Li4UO5 (space group No. 87), face: (0 0 1) / DFT-r2SCAN / mean surface energy of the equilibrium shape: 0.63 J/m² / share of the equilibrium shape on its main form of face: 66 % / flatness of the equilibrium shape: 1 / elongation of the equilibrium shape: 1.12 / sphericity of the equilibrium shape: 0.83 / formation energy of a 5 nm particle: -2.655 eV per atom
Na2Zr3As3S2 (space group No. 139), face: (0 0 1) / r2SCAN+rVV10 / mean surface energy of the equilibrium shape: 0.50 J/m² / share of the equilibrium shape on its main form of face: 49 % / flatness of the equilibrium shape: 2.03 / elongation of the equilibrium shape: 1 / sphericity of the equilibrium shape: 0.78 / formation energy of a 5 nm particle: -1.240 eV per atom
CsNb6P3S6 (space group No. 189) / r2SCAN+rVV10 / mean surface energy of the equilibrium shape: 0.68 J/m² / share of the equilibrium shape on its main form of face: 61 % / flatness of the equilibrium shape: 3.57 / elongation of the equilibrium shape: 1 / sphericity of the equilibrium shape: 0.72 / formation energy of a 5 nm particle: -1.141 eV per atom
AcTh3Ru4 (space group No. 11) / DFT-r2SCAN / mean surface energy of the equilibrium shape: 0.94 J/m² / share of the equilibrium shape on its main form of face: 41 % / flatness of the equilibrium shape: 1.73 / elongation of the equilibrium shape: 1.04 / sphericity of the equilibrium shape: 0.86 / formation energy of a 5 nm particle: -0.214 eV per atom
low quartz (silica) / DFT-r2SCAN / mean surface energy of the equilibrium shape: 1.26 J/m² / share of the equilibrium shape on its main form of face: 100 % / flatness of the equilibrium shape: 1.11 / elongation of the equilibrium shape: 1 / sphericity of the equilibrium shape: 0.81 / formation energy of a 5 nm particle: -2.873 eV per atom [lab value: mean surface energy = 0.78 J/m² (quartz, powder)]
lutetium oxyhydroxide (space group No. 62) / DFT-r2SCAN (remark: with most of the surface rearranged) / mean surface energy of the equilibrium shape: 0.53 J/m² / share of the equilibrium shape on its main form of face: 68 % / flatness of the equilibrium shape: 1 / elongation of the equilibrium shape: 2.15 / sphericity of the equilibrium shape: 0.82 / formation energy of a 5 nm particle: -2.710 eV per atom
CsTi3O6 (space group Cmcm) / DFT-r2SCAN / mean surface energy of the equilibrium shape: 0.48 J/m² / share of the equilibrium shape on its main form of face: 49 % / flatness of the equilibrium shape: 1.89 / elongation of the equilibrium shape: 1.01 / sphericity of the equilibrium shape: 0.82 / formation energy of a 5 nm particle: -3.022 eV per atom
Pb2Zr11N10 (space group P-3m1) / DFT-r2SCAN / mean surface energy of the equilibrium shape: 0.25 J/m² / share of the equilibrium shape on its main form of face: 90 % / flatness of the equilibrium shape: 16.41 / elongation of the equilibrium shape: 1 / sphericity of the equilibrium shape: 0.33
La2InO2 (space group No. 139) / DFT-r2SCAN / mean surface energy of the equilibrium shape: 0.70 J/m² / flatness of the equilibrium shape: 1.22 / elongation of the equilibrium shape: 1 / formation energy of a 5 nm particle: -2.520 eV per atom
CoPt2 (space group No. 194) / DFT-r2SCAN / mean surface energy of the equilibrium shape: 1.46 J/m² / share of the equilibrium shape on its main form of face: 44 % / flatness of the equilibrium shape: 1.69 / elongation of the equilibrium shape: 1 / sphericity of the equilibrium shape: 0.85 / formation energy of a 5 nm particle: 0.090 eV per atom
ZnNi9O4(OH)8F4 (space group No. 10) / r2SCAN+U / mean surface energy of the equilibrium shape: 0.50 J/m² / share of the equilibrium shape on its main form of face: 29 % / flatness of the equilibrium shape: 1.22 / elongation of the equilibrium shape: 2.09 / sphericity of the equilibrium shape: 0.83 / formation energy of a 5 nm particle: -1.373 eV per atom
ZrRu3C (space group Pm-3m) / DFT-r2SCAN / mean surface energy of the equilibrium shape: 2.71 J/m² / share of the equilibrium shape on its main form of face: 36 % / flatness of the equilibrium shape: 1 / elongation of the equilibrium shape: 1 / sphericity of the equilibrium shape: 0.96 / formation energy of a 5 nm particle: -0.086 eV per atom
Zn5Al (space group No. 194), face: (0 0 1) / r2SCAN+rVV10 / mean surface energy of the equilibrium shape: 0.87 J/m² / flatness of the equilibrium shape: 1.04 / elongation of the equilibrium shape: 1 / formation energy of a 5 nm particle: 0.133 eV per atom / share of the equilibrium shape on {0001}: 29 %
CsNaCa6Ge2As2 (space group No. 10), face: (2 1 1) / DFT-r2SCAN / mean surface energy of the equilibrium shape: 0.18 J/m² / share of the equilibrium shape on its main form of face: 72 % / flatness of the equilibrium shape: 4.9 / elongation of the equilibrium shape: 1.02 / sphericity of the equilibrium shape: 0.60 / formation energy of a 5 nm particle: -0.775 eV per atom
oP10-iron tetraboride / DFT-r2SCAN / mean surface energy of the equilibrium shape: 2.15 J/m² / share of the equilibrium shape on its main form of face: 38 % / flatness of the equilibrium shape: 1.1 / elongation of the equilibrium shape: 1.26 / sphericity of the equilibrium shape: 0.93 / formation energy of a 5 nm particle: 0.031 eV per atom
Sc5Zr10HgB28Bi (space group No. 156) / DFT-r2SCAN / mean surface energy of the equilibrium shape: 0.58 J/m² / share of the equilibrium shape on its main form of face: 87 % / flatness of the equilibrium shape: 13.07 / elongation of the equilibrium shape: 1